Calculated properties

Within r2SCAN+U, InCrF6 (R-3) (at 300 K) is found to have a lattice thermal conductivity of 6.4 W/mK, a lattice thermal conductivity κl in the absence of isotopic disorder of 6.4 W/mK, a lattice thermal conductivity of a polycrystal with 100 nm grains of 4.5 W/mK, a lattice thermal diffusivity αL of 2.5 mm²/s, an isochoric heat capacity Cv of 2.60 MJ/(m³ K) and an anharmonic linewidth/frequency (heat-capacity-weighted, %) of 2.7.